DFT results

We ran rev-vdW-DF2 on Al(CH3)2Cl* → Al(CH3)2* + Cl* over Al-terminated RuAl(100) in the presence of 6.5 CH3 per nm² (1.07 nm² cell) (remark: this method missed its lab check on clean surfaces' barriers; the saddle has no imaginary mode on a rigid slab; the layer rearranges into a higher form than its reference, and a lower one may exist; it binds differently on the clean surface) and found that its TS energy shift, covered minus clean surface, gas-referenced is 1.81 eV.
We ran TASK on nitrogen vacancy near the Si3N4/Si(001) interface (0.3 Å into the amorphous Si3N4 from interface 1) (remark: one site in one model; one charge is only metastable; the defect moves or rebonds away from this site; the same calculation in HSE06 missed its lab check) and found that its trap energy E_T − E_V for the +1/-1 transition, referenced to the Si valence band is 2.18 eV.
We ran HSE06 on r2SCAN geometries on 4H-SiC:Pb (P63mc, 1.56% of C sites, [Pb] = 7.6×10²⁰ cm⁻³) (periodic array of neutral dopants, site beside 4 Si (hexagonal), at the undoped r2SCAN lattice, site symmetry 3m, no spin-orbit coupling) (remark: not checked against measurements; another form is close in energy, and other methods may prefer it) and found that its calculated mean energy of the second-lowest Pb p level in the gap (above the valence band edge) is 1.25 eV, its calculated bottom of the second-lowest Pb p level in the gap (above the valence band edge) is 1.20 eV, its calculated top of the second-lowest Pb p level in the gap (above the valence band edge) is 1.32 eV, its filling of the second-lowest Pb p level in the gap is 100 % and its share on Pb of the second-lowest Pb p level in the gap is 31 %.
When substitutional Cr on the Ga site (Cr_Ga) in wurtzite GaN (neutral, 3 unpaired electrons, 1e20 defects/cm³) is calculated with r2SCAN + T-matrix and Boltzmann transport (remark: this method missed its lab check; leaves out scattering by the defect's spin or reorientation), the average defect scattering rate of 1 THz phonons from mass contrast alone is 0.0029 ns⁻¹, the average defect scattering rate of 1.5 THz phonons from mass contrast alone is 0.015 ns⁻¹, the average defect scattering rate of 2 THz phonons from mass contrast alone is 0.049 ns⁻¹, the average defect scattering rate of 3 THz phonons from mass contrast alone is 0.28 ns⁻¹, the average defect scattering rate of 4 THz phonons from mass contrast alone is 1.3 ns⁻¹ and the average defect scattering rate of 6 THz phonons from mass contrast alone is 9.9 ns⁻¹.
When substitutional Re on the Mg site (Re_Mg) in periclase (MgO) (net spin 3 μB at charge +2 and 2 μB at charge +1) is calculated with HSE06, the ΔQ (+2/+1) is 1.06 amu^½ Å and the maximum displacement of any atom between the q = +2 and q = +1 geometries is 0.10 Å.
When an O atom (neighbours Zn at 2.06 Å (which has 4 O), Ga at 2.09 Å (5 O), In at 2.15 Å (3 O), In at 2.19 Å (5 O); 4.33 Å from the defect) at an O vacancy holding one H (charge 0; as H on metal; the missing O was bonded to 2 In and 1 Ga; nearest metals Ga at 1.9 Å, In at 2.3 Å, In at 2.4 Å, In at 2.9 Å and Ga at 3.2 Å) in InGaZnO4 (amorphous, low density, 5.24 g/cm³) is calculated with LAK on r2SCAN geometries (remark: a learned potential made the glass; this form is never the stable one in HSE06), the s-orbital spin population in the atom's PAW sphere is 0.011 electrons and the atomic p spin population (PAW sphere) is 0.066 electrons.
We ran r2SCAN molecular dynamics on the recoil ejection of Si from the surface of SiO2(101) (α-cristobalite) with a surface Cl density of 4.9 nm⁻² (kick along the outward normal to the Si atom, which has 4 Si-O bonds to the surface and lies 3.37 Å below the highest atom, 1.63 nm² cell at 0 K, one trajectory after a recoil of 28.59 eV, the departing fragment being the kicked atoms with any ligands that hung on them, less any that have broken away) and found that its sum of the atomic-sphere magnetic moments of the departing fragment at 3.95 fs is 0.00 Bohr magnetons, its sum of the atomic-sphere magnetic moments of the departing fragment at 8.39 fs is 0.15 Bohr magnetons, its sum of the atomic-sphere magnetic moments of the departing fragment at 13.17 fs is 0.33 Bohr magnetons, its sum of the atomic-sphere magnetic moments of the departing fragment at 17.52 fs is 0.28 Bohr magnetons, its sum of the atomic-sphere magnetic moments of the departing fragment at 23.6 fs is 0.17 Bohr magnetons and its sum of the atomic-sphere magnetic moments of the departing fragment at 31.13 fs is 0.08 Bohr magnetons.
When an individual platinum atom adsorbed on the (111) surface of aluminum under an equibiaxial compressive strain of 1.5% is calculated with transition-state theory on RPBE with r2SCAN+rVV10's prefactor (remark: not checked against measurements; the prefactor is assumed, and may be tenfold off), the site-exchange rate per path with a top-layer atom, 25 °C is 8000 s⁻¹, the site-exchange rate per path with a top-layer atom, 100 °C is 410000 s⁻¹, the site-exchange rate per path with a top-layer atom, 250 °C is 3.6e+07 s⁻¹ and the site-exchange rate per path with a top-layer atom, 400 °C is 4.3e+08 s⁻¹.